{"compound": "ordered In₀.₅Al₀.₅N", "space_group": "#156", "method": "DFT (PBEsol)", "remark": "without LO-TO splitting", "highest phonon wavenumber at q = 0 (without LO–TO splitting) [cm⁻¹]": 707}
{"compound": "ordered Ga₀.₅Al₀.₅P", "space_group": "#115", "method": "PET-MAD-S 1.6 (machine-learned potential)", "remark": "without LO-TO splitting", "highest phonon wavenumber at q = 0 (without LO–TO splitting) [cm⁻¹]": 429}